Calculated properties

crystal, space group, case, measured, method, remark, result
hexagonal GaLuO3, P6_3cm, "neutral O vacancy (VO), O-rich", -, DFT-r2SCAN, -, formation energy 5.18 eV
CuCdAlS3, Cm, -, -, DFT-r2SCAN, -, density 4.05 g/cm³; energy above competing phases 28 meV/atom; cohesive energy 3.79 eV/atom
trigonal ordered Hf0.5Zr1.5C, P-3m1, -, -, DFT-r2SCAN, -, magnetic moment 0.00 μB/atom
zinc-blende InAs, F-43m, -, -, a fit to the RPA's screening (on r2SCAN's bands), -, inverse range of the screening 1.17 Å⁻¹
tetragonal BeO4Zn3, I-42m, -, -, "the study of doping limits (r2SCAN, against HSE06's band edges)", -, p-type doping limit above the valence-band top 0.48 eV; n-type doping limit below the conduction-band bottom -1.01 eV
BaCo2P2, I4/mmm, no spin, -, DFT-r2SCAN, -, volume 17.6 Å³/atom
tetragonal Ge3MoZr4, I4/mcm, (321) surface plane, -, DFT-r2SCAN, -, work function 3.87 eV
rhombohedral As2BaO8Zn2, R-3, -, -, DFT-PBEsol, -, computed least direct gap 2.75 eV
Pb7HgAl16Se16S16, P2, -, -, HSEsol, -, magnetic moment 0.00 μB/atom
hexagonal aluminum monotelluride (AlTe), P6_3/mmc, -, -, DFT-HSE06, -, computed band gap 1.48 eV
hexagonal CaO11Ta4, P6_322, -, -, DFT-r2SCAN, -, formation energy -3.22 eV/atom
trigonal Cu2Te3Y4, P-3m1, -, -, DFT-r2SCAN, -, formation energy -1.12 eV/atom
triclinic Cu4SiSnTe6, P1, -, -, r2SCAN+rVV10, -, bulk modulus 57 GPa
trigonal Co4Fe2GaGe2Ti3, P3m1, "neutral Fe vacancy (VFe), Fe-rich", -, DFT-r2SCAN, -, formation energy 0.03 eV
tetragonal Cu3Zr2, I4/mmm, (110) surface plane, -, DFT-r2SCAN, -, surface energy 1.63 J/m2
orthorhombic Ba2C10LaO3, Pmm2, -, -, DFT-r2SCAN, -, formation energy -1.12 eV/atom
tetragonal LaNPt, P4_2/mmc, -, -, DFT-r2SCAN, -, computed band gap 0.00 eV
CsRbTaVN4, I-4, -, -, DFT-r2SCAN, -, volume 19.1 Å³/atom
monoclinic Al6Os4SiZn, P2_1, (10-1) surface plane, -, DFT-r2SCAN, may be polar, surface energy 2.16 J/m2
orthorhombic Ca2O4Zr, Pbam, -, -, DFT-HSE06, -, computed least direct gap 5.47 eV
tetragonal Cs2Mn4Se5, I4/m, -, -, r2SCAN+rVV10, -, magnetic moment 0.00 μB/atom
rhombohedral Hf7N8, R-3m, -, -, r2SCAN+rVV10, -, mean surface energy of the equilibrium shape 1.17 J/m²; share of the equilibrium shape on its main form of face 56 %; flatness of the equilibrium shape 3.17; elongation of the equilibrium shape 1; sphericity of the equilibrium shape 0.75; formation energy of a 5 nm particle -1.764 eV per atom
wolframite-type scandium tantalate, P2/c, Zr dopant on a Sc site (ZrSc), -, the study of a defect in HSE06 (in r2SCAN's lattice), -, "dopant donor level below the conduction-band bottom, by HSE06 0.50 eV; defect's acceptor level by HSE06, above the valence-band top 5.74 eV; defect's deepest level by HSE06, from the nearer band edge 0.50 eV"
orthorhombic CaMn2O6Sr, Pmn2_1, -, -, DFT-HSE06, -, largest atomic moment 2.53 μB; magnetisation 0.00 T; lead of parallel spins over the best other order -54 meV per magnetic atom
Tl2Mg2S3, R-3m, -, -, DFT-PBEsol, -, shear modulus 16 GPa; Young's modulus 40 GPa
LiSnP, P63mc, -, -, r2SCAN+rVV10, -, formation energy -0.37 eV/atom
monoclinic GeIn2Li2Se6, Cc, -, "density 4.642 g/cm³ (monoclinic, X-ray density)", r2SCAN+rVV10, -, density 4.62 g/cm³; energy above competing phases 4 meV/atom; cohesive energy 3.43 eV/atom
tetragonal CoGa5Tm, P4/mmm, "(112) surface plane, no spin", -, DFT-r2SCAN, -, surface energy 1.26 J/m2
monoclinic BaFe7InS32Sc15, Cm, -, -, DFT-r2SCAN, -, density 3.26 g/cm³; energy above competing phases 63 meV/atom; cohesive energy 5.11 eV/atom
triclinic Al2Ge3O9, P-1, carriers: electrons, -, DFT-HSE06, -, "least vertical distance from the electrons' band to the next, near its edge, in HSE06, up to 5 eV 2.58 eV"
TiNb12Se25, Pm, -, -, r2SCAN+rVV10, the magnetic order is undecided, magnetic moment 0.17 μB/atom
hexagonal NaPt, P-6m2, -, -, DFT-r2SCAN, -, density 10.97 g/cm³; energy above competing phases 101 meV/atom; cohesive energy 3.61 eV/atom; states at Fermi level 0.33 per eV per atom